Formula  Symmetry  Functional  States at Fermi level with spin-orbit coupling [per eV per atom]
ScZrTi2Sb2  I4mm  r2SCAN  0.45
LiBaHgF$_{6}$  #149  r2SCAN  0.80